Simulation summary

When Mn₄FeCo₃ (Pmmm) is calculated with r2SCAN, the magnetic moment is 1.9 μB per atom.
We ran PBEsol on PdAuGa2 (P4/mmm) (remark: without LO-TO splitting) and found that its highest zone-center phonon is 185 cm⁻¹.
We ran PBEsol on Al₂ZrO₅ (Cmcm) and found that its static dielectric constant is 36.
When dicobalt nitride (Co₂N) (P4₂/mnm) is calculated with PBEsol (remark: doubtful: two programs disagree under PBEsol), the extinction coefficient at 589 nm is 4.045, the refractive index at 193 nm is 0.847 and the extinction coefficient at 193 nm is 1.365.
When MoRhCo (P2₁/m) is calculated with MACE-MPA-0 (machine-learned potential), the formation energy is -0.1 eV per atom.
When Mg3N2 (P-3m1) is calculated with MACE-MPA-0 (machine-learned potential), the volume is 12 Å³ per atom.
When AgGa₂PSe₂ (I-4m2) is calculated with HSE06, the volume is 23 Å³ per atom.
When C6H8O4 (P1) (at 2 GPa) is calculated with r²SCAN+D3(BJ) (remark: doubtful), the hole mass (harmonic mean over directions) is 3.725 m_e.